Computed values

Crystal; Space group; Case; Functional; Electron effective mass [m_e]
InAl2PAs2; P3m1, #156; -; SCAN; 0.34
Li2ZrN2; P-3m1, #164; biaxial ε∥ = +0.8%, (0001) plane; DFT-LDA; 0.73
K2Te; Fm-3m; -1% uniaxial strain along [001]; WC; 0.29
CaF2; Fm-3m; at 20 GPa; GLLB-SC; 0.62